rev-vdW-DF2 predicts that the cleavage of adsorbed Ta(CH3O)3N into adsorbed Ta(CH3O)3 and one N adatom on the N-terminated (10-11) face of epsilon-TaN (remark: the saddle is mainly another motion than the bond's breaking) has a Ta-N distance in the transition state (breaking bond) of 3.39 Å, a magnitude of the transition state's imaginary frequency (rigid slab) of 116 cm-1, a net Bader charge on the adsorbate in the transition state of -1.03 e and a zero-point correction to the forward barrier of -0.02 eV.